rSCAN gives ordered Ba0.25Sr0.75O [Pm-3m] (remark: doubtful: it includes the strain energy of another functional's geometry) an energy of mixing from SrO and BaO in the Fm-3m structure of 47.69 meV/atom.